First-principles data

Q: What does r²SCAN give for Rh₄CuAl₃ (R-3m)?
A: The nearest neighbours (Rh–Al) is 2.53 Å and the nearest neighbours (Rh–Cu) is 2.58 Å.

Q: What does r2SCAN+rVV10 give for SrSnOTe (Pbcm)?
A: The nearest neighbours (Sn–O) is 2.10 Å, the nearest neighbours (Sr–O) is 2.58 Å and the nearest neighbours (Sn–Te) is 2.87 Å.

Q: What does r2SCAN+rVV10 give for Sc₂SnPo₄ (C2/m)?
A: The nearest neighbours (Sc–Po) is 2.97 Å and the nearest neighbours (Sn–Po) is 3.22 Å.

Q: What does r²SCAN give for LiCa₄F₁₀ (C2/m)?
A: The nearest neighbours (F–F) is 1.92 Å, the nearest neighbours (Li–F) is 1.93 Å and the nearest neighbours (Ca–F) is 2.35 Å.

Task: estimate the r2SCAN+U result for ordered CrSn₀.₅Ge₀.₅O₄ (C2/m).
Answer: nearest neighbours (Cr–O) 1.86 Å, nearest neighbours (Ge–O) 1.87 Å and nearest neighbours (Sn–O) 2.03 Å

Q: What does r2SCAN+rVV10 give for C₆H₁₄F₄N₂O₂Zr (P-1)?
A: The nearest neighbours (H–C) is 1.08 Å, the nearest neighbours (C–O) is 1.25 Å, the nearest neighbours (N–C) is 1.32 Å and the nearest neighbours (Zr–F) is 1.98 Å.

Task: estimate the r²SCAN result for ScNiPdSn (F-43m).
Answer: nearest neighbours (Ni–Sn) 2.77 Å, nearest neighbours (Sc–Ni) 2.77 Å and nearest neighbours (Sc–Pd) 2.77 Å

Task: estimate the r2SCAN+rVV10 result for TlCaTeI (R3m).
Answer: nearest neighbours (Ca–Te) 3.12 Å, nearest neighbours (Ca–I) 3.21 Å and nearest neighbours (Tl–Te) 3.27 Å

Task: estimate the r²SCAN result for HfNb₂Sb (Cmcm).
Answer: nearest neighbours (Nb–Sb) 2.82 Å, nearest neighbours (Nb–Nb) 2.84 Å and nearest neighbours (Hf–Sb) 2.90 Å

Task: estimate the r2SCAN+rVV10 result for BaAu₂Sb₂ (P4/nmm).
Answer: nearest neighbours (Au–Sb) 2.70 Å and nearest neighbours (Ba–Au) 3.60 Å

Task: estimate the r²SCAN result for Hf₄Ni₂Ga₅ (P2/m).
Answer: nearest neighbours (Ni–Ni) 2.46 Å, nearest neighbours (Ni–Ga) 2.52 Å, nearest neighbours (Hf–Ni) 2.60 Å and nearest neighbours (Ga–Ga) 2.64 Å

Task: estimate the r²SCAN result for Ba₃Pt₄As₄ (Immm).
Answer: nearest neighbours (Pt–As) 2.49 Å, nearest neighbours (Ba–Pt) 3.29 Å and nearest neighbours (Ba–As) 3.36 Å

Q: What does r²SCAN give for Nb₆VFe (I4/mmm)?
A: The nearest neighbours (Nb–Fe) is 2.75 Å, the nearest neighbours (Nb–V) is 2.75 Å and the nearest neighbours (Nb–Nb) is 2.80 Å.

Task: estimate the r²SCAN result for Hf₄TaIn₃ (I4/mmm).
Answer: nearest neighbours (Hf–In) 3.05 Å, nearest neighbours (Hf–Ta) 3.05 Å and nearest neighbours (In–In) 3.08 Å

Q: What does r²SCAN give for Mg₂Ag₂Sn (P4/mbm)?
A: The nearest neighbours (Mg–Ag) is 2.79 Å and the nearest neighbours (Ag–Sn) is 3.06 Å.

Q: What does r²SCAN give for LaCr2C2 (Fddd)?
A: The nearest neighbours (Cr–C) is 2.01 Å and the nearest neighbours (La–C) is 2.75 Å.

Q: What does r2SCAN+rVV10 give for TlNpBr₆ (R-3)?
A: The nearest neighbours (Np–Br) is 2.68 Å and the nearest neighbours (Tl–Br) is 3.26 Å.

Q: What does r2SCAN+U give for K₂PtNp₃O₁₂ (R-3m)?
A: The nearest neighbours (Pt–O) is 1.98 Å, the nearest neighbours (Np–O) is 1.99 Å and the nearest neighbours (K–O) is 3.14 Å.

Task: estimate the r²SCAN result for LaPt₃P (I4mm).
Answer: nearest neighbours (Pt–P) 2.30 Å and nearest neighbours (La–Pt) 3.02 Å

Q: What does r²SCAN give for Sc₂RuGeSi (C2/m)?
A: The nearest neighbours (Ru–Si) is 2.33 Å, the nearest neighbours (Ru–Ge) is 2.57 Å, the nearest neighbours (Sc–Si) is 2.76 Å and the nearest neighbours (Sc–Ge) is 2.79 Å.

Task: estimate the r2SCAN+U result for LiCo(CO₃)₂ (R-3).
Answer: nearest neighbours (C–O) 1.28 Å, nearest neighbours (Co–O) 1.92 Å and nearest neighbours (Li–O) 2.13 Å

Task: estimate the r²SCAN result for Pd2CuZn5 (I4/mmm).
Answer: nearest neighbours (Cu–Zn) 2.59 Å, nearest neighbours (Zn–Zn) 2.59 Å and nearest neighbours (Pd–Zn) 2.62 Å

Q: What does r²SCAN give for FeNi₅Al₄ (P4/mmm)?
A: The nearest neighbours (Fe–Ni) is 2.47 Å and the nearest neighbours (Ni–Al) is 2.48 Å.

Task: estimate the r2SCAN+U result for Cu3TiO4 (C2/m).
Answer: nearest neighbours (Cu–O) 1.84 Å and nearest neighbours (Ti–O) 1.95 Å

Task: estimate the r²SCAN result for RbAg₂PS₄ (I-42m).
Answer: nearest neighbours (P–S) 2.06 Å, nearest neighbours (Ag–S) 2.62 Å and nearest neighbours (Rb–S) 3.24 Å

Task: estimate the r2SCAN+rVV10 result for La₃AuN (Ima2).
Answer: nearest neighbours (La–N) 2.56 Å and nearest neighbours (La–Au) 2.97 Å

Q: What does r²SCAN give for FeCoRh₂ (P4/mmm)?
A: The nearest neighbours (Co–Rh) is 2.58 Å and the nearest neighbours (Fe–Rh) is 2.58 Å.

Q: What does r²SCAN give for Hf₃GaC (Cmcm)?
A: The nearest neighbours (Hf–C) is 2.27 Å and the nearest neighbours (Hf–Ga) is 2.83 Å.

Q: What does r2SCAN+U give for Na2Co2TeO6 (C2/m)?
A: The nearest neighbours (Te–O) is 1.94 Å, the nearest neighbours (Co–O) is 2.10 Å and the nearest neighbours (Na–O) is 2.40 Å.

Q: What does r²SCAN give for V₂Ru₃Ir₃ (P-6m2)?
A: The nearest neighbours (V–Ru) is 2.64 Å and the nearest neighbours (V–Ir) is 2.65 Å.

Task: estimate the r²SCAN result for SrMg2InSn (I4mm).
Answer: nearest neighbours (In–Sn) 2.84 Å, nearest neighbours (Mg–In) 2.92 Å and nearest neighbours (Sr–Sn) 3.60 Å

Q: What does r²SCAN give for Mg₆Bi₂N (Fm-3m)?
A: The nearest neighbours (Mg–N) is 2.19 Å and the nearest neighbours (Mg–Bi) is 3.19 Å.